Calculated properties

Calculations on a (001)-oriented surface of SiSn in #95 (4.5 Å slab, dangling bonds saturated with H) with LAK yield an electron affinity of 2.94 eV.